First-principles data

compound	space group	system	theory	result
monoclinic Bi₂B₉S₉	P2/m	-	r2SCAN+rVV10	formation energy per atom -0.43 eV per atom
hexagonal Ta₂MnC	P6₃/mmc	-	DFT (r2SCAN)	ρ_calc 12.26 g/cm^3; energy above the lowest-energy combination of other phases 179 meV/atom; crystal binding energy relative to isolated atoms 7.03 eV per atom; total density of states (TDOS) at E_F 0.63 per eV per atom
cubic Nb₃Ni	Pm3̄n	(321) face, no spin	DFT (r2SCAN)	surface energy per unit area 2.52 J/m²
VCuSi	P21/c	-	DFT (r2SCAN)	ρ_calc 6.37 g/cm^3; energy above the lowest-energy combination of other phases 43 meV/atom; crystal binding energy relative to isolated atoms 4.75 eV per atom; total density of states (TDOS) at E_F 0.45 per eV per atom